First-principles data

When a near-interface Ge dangling bond (three O neighbours) with an extra F, GeO2 on Ge(001) (3.6 Å into the a-GeO2 from interface 2) is calculated with HSE06 (remark: one site in one model; a nearby site is lower; a lower state of another sort isn't counted; the site was built around H, so may be tight; a lower structure may be missing; not checked against measurements), the fluorine binding energy (positive when bound, relative to the free atom) for a charge-conserving reaction at q = 0 is 5.14 eV and the energy required to remove F as a free atom with E_F at the center of the Ge bandgap is 5.14 eV.
When the oxygen-vacancy–fluorine complex near the interface of HfO2-capped GaN(0001) (GaN(0001)/a-HfO2, Ga face, interface 1, distance 0.8 Å into a-HfO2) is calculated with r2SCAN (remark: one site in one model; includes a wider rearrangement of the stack; a lower structure may be missing; not checked against measurements), the binding energy relative to an isolated F atom (positive if bound) with the Fermi level at the valence band maximum of GaN is 5.30 eV and the energy released on binding a free F atom with the Fermi level in the middle of the GaN band gap is 6.48 eV.